When Fe2GeSi (P4/mmm, #123) is calculated with r²SCAN+rVV10, for the best-conducting or the mean polarisation (remark: above a zero of ε1 at 0.90 eV that is too damped to count), the energy of the lowest plasmon for the best-conducting or the mean polarisation is 23.24 eV.
We ran r²SCAN, for the best-conducting or the mean polarisation on CaRuGe (P4/nmm, #129) (remark: above a zero of ε1 at 0.45 eV that is too damped to count) and found that its energy of the lowest plasmon for the best-conducting or the mean polarisation is 5.97 eV.
We ran r²SCAN, for the best-conducting or the mean polarisation on Hf2TiN (Immm, #71) (remark: above a zero of ε1 at 1.42 eV that is too damped to count) and found that its energy of the lowest plasmon for the best-conducting or the mean polarisation is 17.40 eV.
When Ba4Nb25O40 (P2/m) is calculated with r²SCAN, for the best-conducting or the mean polarisation (remark: above a zero of ε1 at 0.65 eV that is too damped to count), the energy of the lowest plasmon for the best-conducting or the mean polarisation is 12.99 eV.
When ScGe2 (Cmcm) is calculated with r²SCAN, for the best-conducting or the mean polarisation (remark: above a zero of ε1 at 2.31 eV that is too damped to count), the energy of the lowest plasmon for the best-conducting or the mean polarisation is 16.67 eV.
When PrCu2Si2 (I4/mmm, #139) is calculated with r²SCAN, for the best-conducting or the mean polarisation (remark: above a zero of ε1 at 1.11 eV that is too damped to count), the energy of the lowest plasmon for the best-conducting or the mean polarisation is 15.48 eV.
We ran r²SCAN, for the best-conducting or the mean polarisation on Sc5Se4S (R-3m, #166) (remark: above a zero of ε1 at 2.54 eV that is too damped to count) and found that its energy of the lowest plasmon for the best-conducting or the mean polarisation is 18.64 eV.
When La5Sn2Bi2 (Cmce, #64) (wavelength: 633, thickness: 10) is calculated with PBEsol, for the best-conducting or the mean polarisation (remark: above a zero of ε1 at 0.63 eV that is too damped to count), the energy of the lowest plasmon for the best-conducting or the mean polarisation is 12.20 eV.
When Sr2PtSi3 (P6/mmm, #191) is calculated with r²SCAN, for the best-conducting or the mean polarisation (remark: above a zero of ε1 at 0.52 eV that is too damped to count), the energy of the lowest plasmon for the best-conducting or the mean polarisation is 13.52 eV.
When ErCu2Ga2 (P4/nmm, #129) is calculated with r²SCAN, for the best-conducting or the mean polarisation (remark: above a zero of ε1 at 3.02 eV that is too damped to count), the energy of the lowest plasmon for the best-conducting or the mean polarisation is 14.33 eV.
When HfTi3N (Pmn2_1, #31) is calculated with r²SCAN+rVV10, for the best-conducting or the mean polarisation (remark: above a zero of ε1 at 0.28 eV that is too damped to count), the energy of the lowest plasmon for the best-conducting or the mean polarisation is 16.51 eV.
We ran r²SCAN+rVV10, for the best-conducting or the mean polarisation on HoMgIn (P-62m, #189) (remark: above a zero of ε1 at 0.29 eV that is too damped to count) and found that its energy of the lowest plasmon for the best-conducting or the mean polarisation is 12.37 eV.
We ran r²SCAN, for the best-conducting or the mean polarisation on TbCu2Al3 (P6/mmm, #191) (remark: above a zero of ε1 at 0.85 eV that is too damped to count) and found that its energy of the lowest plasmon for the best-conducting or the mean polarisation is 15.11 eV.
We ran r²SCAN, for the best-conducting or the mean polarisation on Cu5Si2 (Cmcm, #63) and found that its energy of the lowest plasmon for the best-conducting or the mean polarisation is 17.32 eV.
We ran r²SCAN, for the best-conducting or the mean polarisation on La4Te3S (R-3m, #166) (wavelength: 633, thickness: 10) (remark: above a zero of ε1 at 2.04 eV that is too damped to count) and found that its energy of the lowest plasmon for the best-conducting or the mean polarisation is 11.03 eV.
We ran r²SCAN, for the best-conducting or the mean polarisation on Ti2CN (R-3m, #166) (remark: above a zero of ε1 at 1.73 eV that is too damped to count) and found that its energy of the lowest plasmon for the best-conducting or the mean polarisation is 12.29 eV.